First-principles data

Calculations on F$\bar{4}$3m ZnSe (100) covered by P4/mmm MnPt (001) with r²SCAN+rVV10 (remark: this method failed a lab check: work of separation) yield a W$_{sep}$ of 1.64 J/m2.

With r²SCAN+rVV10, we obtain for P$\bar{4}$m2 InGaAs$_2$ (112) [zincblende (110)] covered by Fm$\bar{3}$m PrH$_2$ (111) (remark: this method failed a lab check: work of separation) a W$_{sep}$ of 1.36 J/m2.

With r²SCAN+rVV10, we obtain for R-3c Al2O3(0001) on F-43m AlAs(111)A a W$_{sep}$ of 1.43 J/m2, a shortest film–substrate distance of 1.88 angstrom and an interface dipole (ID) of -1.51 eV.

With r²SCAN+rVV10, we obtain for Fm-3m ErAs(100) on Pnma GeSe(001) (remark: this method failed a lab check: work of separation) a W$_{sep}$ of 0.434 J/m2.

Calculations on F$\bar{4}$3m BeTe (110) covered by P$\bar{3}$m1 PdTe$_2$ (0001) with r²SCAN+rVV10 (remark: this method failed a lab check: work of separation) yield a W$_{sep}$ of 0.179 J/m2.

Calculations on F$\bar{4}$3m YNiBi (110) covered by Pm$\bar{3}$m HoHg (110) with r²SCAN+rVV10 (remark: this method failed a lab check: work of separation) yield a W$_{sep}$ of 1.99 J/m2.

Calculations on P6$_3$/mmc CaIn$_2$P$_2$ (0001) covered by P4$_2$/nmc HfO$_2$ (101) with r²SCAN+rVV10 yield a W$_{sep}$ of 0.969 J/m2, a shortest film–substrate distance of 2.16 angstrom and an interface dipole (ID) of -0.545 eV.

With r²SCAN+rVV10, we obtain for F$\bar{4}$3m BeSe (111)B covered by Fm$\bar{3}$m HfO$_2$ (111), fit 3 a W$_{sep}$ of 1.48 J/m2, a shortest film–substrate distance of 1.47 angstrom and an interface dipole (ID) of -0.278 eV.

Calculations on P$\bar{3}$m1 Ta$_2$C (01$\bar{1}$1) covered by Pm$\bar{3}$m Ti$_3$InN (100), fit 2 with r²SCAN+rVV10 yield a W$_{sep}$ of 4.32 J/m2, a shortest film–substrate distance of 2.10 angstrom and a work function of Ti$_3$InN minus that of Ta$_2$C of -0.883 eV.

With r²SCAN+rVV10, we obtain for R3m InSe (0001) covered by Cmcm BaZnOS (110), fit 2 a W$_{sep}$ of 0.396 J/m2, a shortest film–substrate distance of 2.61 angstrom and an interface dipole (ID) of 0.371 eV.

With r²SCAN+rVV10, we obtain for I4/m Ga2Te5(100) on C2/c NdNbO4(22-1) a W$_{sep}$ of 0.533 J/m2, a shortest film–substrate distance of 2.77 angstrom and an interface dipole (ID) of -0.195 eV.

Calculations on P6$_3$/mmc Ru (0001) covered by Fd$\bar{3}$m Bi$_2$Ru$_2$O$_7$ (111) with r²SCAN+rVV10 yield a W$_{sep}$ of 2.67 J/m2, a shortest film–substrate distance of 2.02 angstrom and a work function of Bi$_2$Ru$_2$O$_7$ minus that of Ru of -1.37 eV.

With r²SCAN+rVV10, we obtain for I4$_1$/amd TiO$_2$ (101) covered by I4/mmm K$_2$HgO$_2$ (110), fit 3 a W$_{sep}$ of 0.858 J/m2, a shortest film–substrate distance of 1.89 angstrom and an interface dipole (ID) of -2.82 eV.

Calculations on Fm$\bar{3}$m GeTe (100) covered by R$\bar{3}$m KDyS$_2$ (10$\bar{1}$4) with r²SCAN+rVV10 yield a W$_{sep}$ of 0.650 J/m2, a shortest film–substrate distance of 2.51 angstrom and an interface dipole (ID) of -1.14 eV.

Calculations on P$\bar{3}$c1 Mg$_4$Nb$_2$O$_9$ (0001) covered by Pnnm InS (010) with r²SCAN+rVV10 yield a W$_{sep}$ of 0.459 J/m2, a shortest film–substrate distance of 2.55 angstrom and an interface dipole (ID) of 0.244 eV.

Calculations on P6/mmm NbB$_2$ (0001) covered by P6$_3$/mmc Tb (0001) with r²SCAN+rVV10 yield a W$_{sep}$ of 4.70 J/m2, a shortest film–substrate distance of 2.60 angstrom and a work function of Tb minus that of NbB$_2$ of -3.03 eV.

Calculations on Fm$\bar{3}$m Ca (110) covered by Fm$\bar{3}$m Co$_2$MnAl (110), fit 4 with r²SCAN+rVV10 yield a W$_{sep}$ of 2.07 J/m2, a shortest film–substrate distance of 2.65 angstrom and a work function of Co$_2$MnAl minus that of Ca of 1.95 eV.

Calculations on P63/mmc Mg(0001) on P63/mmc Hf(0001), fit 2 with r²SCAN+rVV10 yield a W$_{sep}$ of 2.38 J/m2, a shortest film–substrate distance of 2.94 angstrom and a work function of Mg minus that of Hf of -0.737 eV.

With r²SCAN+rVV10, we obtain for Fddd TiGe$_2$ (010) covered by P$\bar{3}$m1 Ti$_2$O (0001) a W$_{sep}$ of 3.79 J/m2, a shortest film–substrate distance of 2.55 angstrom and a work function of Ti$_2$O minus that of TiGe$_2$ of 0.0809 eV.

With r²SCAN+rVV10, we obtain for R$\bar{3}$m NiBr$_2$ (0001) covered by I4$_1$/amd WB (001) (remark: this method failed a lab check: work of separation) a W$_{sep}$ of 0.544 J/m2.

Calculations on C2/m Ni3Sn4(100) on R-3m RbLuO2(10-11) with r²SCAN+rVV10 (remark: this method failed a lab check: work of separation) yield a W$_{sep}$ of 1.31 J/m2.

With r²SCAN+rVV10, we obtain for P$\bar{3}$m1 Ag$_2$F (01$\bar{1}$1) covered by Im$\bar{3}$m Mo (110) a W$_{sep}$ of 2.46 J/m2, a shortest film–substrate distance of 2.16 angstrom and a work function of Mo minus that of Ag$_2$F of -0.0837 eV.

Calculations on P6$_3$/mmc GaSe (0001) covered by P6$_3$/mmc Ta$_2$AlC (0001) with r²SCAN+rVV10 (remark: this method failed a lab check: work of separation) yield a W$_{sep}$ of 1.50 J/m2.

With r²SCAN+rVV10, we obtain for P6$_3$/mmc Ru (10$\bar{1}$1) covered by Pm$\bar{3}$m HoHg (100), fit 2 a W$_{sep}$ of 4.25 J/m2, a shortest film–substrate distance of 2.60 angstrom and a work function of HoHg minus that of Ru of -1.67 eV.

Calculations on C2/m Ga2O3(100) on Fm-3m SrS(100) with r²SCAN+rVV10 yield a W$_{sep}$ of 0.501 J/m2, a shortest film–substrate distance of 2.60 angstrom and an interface dipole (ID) of 0.983 eV.

With r²SCAN+rVV10, we obtain for R$\bar{3}$m Bi$_2$Te$_3$ (0001) covered by R$\bar{3}$m Ba$_3$As$_2$O$_8$ (0001) a W$_{sep}$ of 0.238 J/m2, a shortest film–substrate distance of 3.53 angstrom and an interface dipole (ID) of -0.442 eV.

With r²SCAN+rVV10, we obtain for R3m CsGeI$_3$ (11$\bar{2}$0) covered by Fm$\bar{3}$m Cu (110) (remark: this method failed a lab check: work of separation) a W$_{sep}$ of 0.967 J/m2.

With r²SCAN+rVV10, we obtain for a stack of two MnAs$_2$Te$_4$ monolayers (remark: this method failed a lab check: work of separation) a work of separation W$_{sep}$ of 0.334 J/m2.

Calculations on Ia$\bar{3}$ Gd$_2$O$_3$ (110) covered by Immm Rb$_2$PtS$_2$ (001) with r²SCAN+rVV10 yield a W$_{sep}$ of 0.557 J/m2, a shortest film–substrate distance of 2.49 angstrom and an interface dipole (ID) of -1.41 eV.

With r²SCAN+rVV10, we obtain for P63mc CdS(10-10) on P-3m1 CaMg2N2(0001), fit 2 a W$_{sep}$ of 0.749 J/m2, a shortest film–substrate distance of 2.29 angstrom and an interface dipole (ID) of 2.03 eV.

With r²SCAN+rVV10, we obtain for C2/m Nb$_2$Se (001) covered by I4/mmm In (110), fit 2 a W$_{sep}$ of 0.948 J/m2, a shortest film–substrate distance of 2.87 angstrom and a work function of In minus that of Nb$_2$Se of 0.367 eV.

With r²SCAN+rVV10, we obtain for Pnma Sb$_2$Se$_3$ (100) covered by Pna2$_1$ BiInO$_3$ (100) a W$_{sep}$ of 0.566 J/m2, a shortest film–substrate distance of 2.09 angstrom and an interface dipole (ID) of 0.0786 eV.